DFT results

We ran r2SCAN+rVV10 on Se0.48Te0.34Ge0.18 glass (remark: a learned potential made the glass) and found that its mass density is 4.73 g/cc.